DFT results

crystal & case & functional & remark & adsorption energy (negative if bound) [eV] \\
\hline
NF3 adsorbed on α-cristobalite SiO2(101) with 4.9 single silanols per nm² & coverage 0.61 per nm², intact & ωB97M-V//r²SCAN+rVV10 & the same calculation in r2SCAN+rVV10 missed its lab check & -0.24 \\